* C(CHC)CCCHCHCH ring adsorbed on Ru(0001): rev-vdW-DF2 (remark: this method missed its lab check) formation energy (reference species: CH4(g), H2(g)) 7.65 eV